a Ti3NbRu4(110) slab (space group P4/mmm) (10.8 Å thick) was studied in r2SCAN meta-GGA, where its vacuum work function equals 4.5 eV.